Sr3Fe2RuO9 (space group P4/mmm) was studied in r2SCAN+U, where its Bader partial charge averaged over Sr sites equals 1.64 e, its Bader partial charge averaged over Fe sites equals 1.92 e, its Bader partial charge averaged over Ru sites equals 2.14 e and its Bader partial charge averaged over O sites equals -1.21 e.
triclinic As2Te3O11 (space group P-1) was studied in r2SCAN+rVV10, where its Bader partial charge averaged over As sites equals 2.85 e, its Bader partial charge averaged over Te sites equals 2.53 e and its Bader partial charge averaged over O sites equals -1.21 e.
Within r²SCAN, orthorhombic Ta3O8 (space group Pmma) is found to have a Bader partial charge averaged over Ta sites of 3.08 e and a Bader partial charge averaged over O sites of -1.16 e.
monoclinic Al3Nb4Y2N3 (space group C2/c) was studied in r²SCAN, where its Bader partial charge averaged over Y sites equals 1.64 e, its Bader partial charge averaged over Nb sites equals 0.95 e, its Bader partial charge averaged over Al sites equals -0.59 e and its Bader partial charge averaged over N sites equals -1.77 e.